formula  space group  case  theory  work function [eV]  lab value
niobium boride (Nb₃B₂)  P4/mbm  (110)-oriented surface, outermost layer half a layer of Nb, subsurface Nb  r²SCAN  3.63  Nb3B2 (P4/mbm): work function = 3.37 eV (298 K)
ErNi2B2  C2/c  (11-1) surface, ending in Er over Ni  r²SCAN  2.86  -
calcium vanadium antimonide (CaV₃Sb₄)  Fmmm  (011)-oriented surface, outermost layer Sb, subsurface Sb  r²SCAN  4.26  -
MgCu2-type SrPt₂(100) surface  -  outermost layer 2 Pt, subsurface Sr  r²SCAN  4.23  -